Computed values

Sr2SnO4 in Pbam; r²SCAN; density: 5.734 g/cm³; average nearest-neighbor distance: 2.202 Å; unit cell dimension a: 6.089 Å; length of lattice vector b: 10.10 Å; lattice constant c: 3.372 Å; average bond length from Sr to its 7 closest atoms: 2.575 Å
Pt3Cd2Cu in P-3m1; LDA; volume: 15.1 Å3/atom